{"compound": "gas-phase addition W((CH3)3CN)2(N(CH3)2)2 + H2 → WH((CH3)3CNH)((CH3)3CN)(N(CH3)2)2", "method": "ωB97X-D3(BJ)", "Hirshfeld charge on the W in the product [e]": 0.59}